{"formula": "neutral C atom interacting with a neutral Ir atom in vacuum", "case": "lowest state found, referenced to the free atoms", "xc": "scalar-relativistic CCSD(T)", "remark": "not checked against measurements; lacks spin-orbit coupling, which matters here", "pair potential V(r) at r = 0.8 Å [eV]": 123.0, "pair potential V(r) at r = 0.9 Å [eV]": 67.37, "pair potential V(r) at r = 1 Å [eV]": 35.45, "pair potential V(r) at r = 1.1 Å [eV]": 16.79, "pair potential V(r) at r = 1.2 Å [eV]": 5.768, "pair potential V(r) at r = 1.3 Å [eV]": -0.676}
{"formula": "neutral Be atom interacting with a neutral Mg atom in vacuum", "case": "lowest state found, referenced to the free atoms", "xc": "scalar-relativistic LDA", "remark": "not checked against measurements", "pair potential V(r) at r = 2 Å [eV]": 1.081, "pair potential V(r) at r = 2.2 Å [eV]": 0.307, "pair potential V(r) at r = 2.4 Å [eV]": -0.092, "pair potential V(r) at r = 2.6 Å [eV]": -0.275}
{"formula": "2% biaxially tensile-strained free-standing ML 2H-WS2 containing one Cl_S defect", "xc": "rev-vdW-DF2", "remark": "depends on the cell's size; a carrier spreads over the cell; not checked against measurements", "E_f (q = 0) relative to Cl2 gas and α-S [eV]": 1.45}
{"formula": "aqueous cleavage of the Al-O bond of Al(OH)2(H2O)-OSi(OH)3 (a cluster model of a silicate of Al) by NH2OH (by its O)", "case": "3 additional explicit water molecules, 1 M etchant, pathway in which the metal first binds the incoming group", "xc": "LC-ωPBE-D3(BJ)/SMD//B3LYP-D4", "remark": "this method missed its lab check; the change with temperature is unreliable; the metal has fewer neighbors than in many solids, so may react far more easily than its film; the metal may hold too few waters; ωB97M-V's barriers on metals are below measured ones; forms with a further bridge, which can be much lower, were left out", "common logarithm of the transition-state theory (TST) rate per bond per second in 1 molar etchant at 80 °C": 4.5}
{"formula": "the gas-phase dissociative electron attachment e⁻ + TeHMe → TeMe + H⁻", "xc": "ωB97M-V//ωB97X-D3(BJ)", "remark": "not checked against measurements", "thermochemical threshold Eth(0 K) [eV]": 1.89}
{"formula": "Ru(0001) (clean surface)", "case": "reaction Ta(NMe2)5 → Ta(NMe2)4* + NMe2* (Ta(NMe2)5 = pentakis(dimethylamido)tantalum) at a full inhibitor layer of aniline (bound by aniline → C6H6N* + ½ H2; 1.9 per nm²), less one molecule per cell,, 1.57 nm² slab cell, gas phase at 10 Pa", "xc": "transition-state theory on r²SCAN+rVV10", "remark": "not checked against measurements; an unconfirmed saddle; with estimated vibrations", "base-10 logarithm of the Arrhenius A factor for reaction from the adsorbed precursor state in s⁻¹ at 250 °C": 9.0, "decadic logarithm of the rate coefficient in s⁻¹ for reaction out of the adsorbed state at 250 °C": 5.6}
{"formula": "the reaction Rh(CH2CHCHCH2)(Cp)* → Rh(CH2CHCCH2)(Cp)* + H* on Rh(211)", "xc": "rev-vdW-DF2", "r(C···H) of the scissile bond in the transition structure [Å]": 1.52, "rigid-slab imaginary frequency at the first-order saddle point, given as a positive number [cm⁻¹]": 715, "q_Bader(ads) at the TS [e]": -0.29, "ZPE(TS) − ZPE(reactant state) [eV]": -0.17}
{"formula": "the gas-phase reaction Ru(tmm)(CO)2 + Si(OH)(NH2)3 → RuH(OSi(NH2)3)(tmm)(CO)2", "case": "second reactant: a molecular model of a silanol on nitride; surface modeled: silicon nitride; tmm: trimethylenemethane", "xc": "ωB97M-V//ωB97X-D3(BJ)", "κ_Eck at 100 °C for the highest TS along the path on the singlet PES": 1, "κ_Eck at 200 °C for the highest TS along the path on the singlet PES": 1, "κ_Eck at 300 °C for the highest TS along the path on the singlet PES": 1, "κ_Eck at 400 °C for the highest TS along the path on the singlet PES": 1}
{"formula": "vacancy-compensated Nd-doped Pca2₁ HfO2, Nd on 6.25% of cation sites and vacancies on 1.56% of O sites", "case": "zero stress, single Hf30Nd2O63 SQS, single domain, axis 1 ∥ long axis, axis 3 ∥ P (fluorite reference)", "xc": "PBEsol", "remark": "not checked against measurements", "piezoelectric tensor component e33 [C m⁻²]": -1.42, "piezoelectric tensor component e31 [C m⁻²]": -1.48, "piezoelectric tensor component e32 [C m⁻²]": -1.45, "piezoelectric tensor component e15 [C m⁻²]": -0.24, "piezoelectric tensor component e24 [C m⁻²]": 0.64}
{"formula": "N2 on NH-terminated TiN(111), with 1 ML NH in the next-layer N sites", "case": "molecularly adsorbed at 1.08 per nm²", "xc": "rev-vdW-DF2", "remark": "not checked against measurements; an idealized termination", "binding energy to the surface (negative if bound) [eV]": -0.10}
{"formula": "product adduct in the gas-phase ligand-exchange reaction of AlF3 with TiCl4 to give AlClF2 and TiCl3F", "case": "multiplicity: singlet", "xc": "PBE0-D3(BJ)//ωB97X-D3(BJ)", "remark": "not checked against measurements", "ΔH_298 with respect to the isolated reactants [kJ/mol]": -104.5}
{"formula": "NiAl", "sg": "Pm-3m", "case": "Cu migration by the vacancy mechanism, on Ni's site, paired with a vacancy of Ni", "xc": "RPBE on r²SCAN geometries", "remark": "not checked against measurements", "vacancy–solute binding energy, positive for attraction [eV]": 0.02}